scattering in proportion to the density of states in r2SCAN with spin-orbit coupling predicts that ZnAuPS4 (I-4) (temperature: 300, doping: 19) has a Seebeck coefficient at 300 K and an electron concentration of 10¹⁹ cm⁻³ (scattering rate proportional to the DOS) of -113 μV K⁻¹ and a thermoelectric power for 10¹⁹ holes/cm³ at 300 K in the DOS scattering model of 352 μV K⁻¹.
scattering in proportion to the density of states in r2SCAN with spin-orbit coupling predicts that SrSiH6 (R-3m) (temperature: 300, doping: 19) has a Seebeck coefficient at 300 K and an electron concentration of 10¹⁹ cm⁻³ (scattering rate proportional to the DOS) of -138 μV K⁻¹ and a thermoelectric power for 10¹⁹ holes/cm³ at 300 K in the DOS scattering model of 481 μV K⁻¹.